Simulation summary

compound  space group  functional  bulk elastic modulus [GPa]
Zr3MoMn8  P1, triclinic  DFT (r2SCAN)  88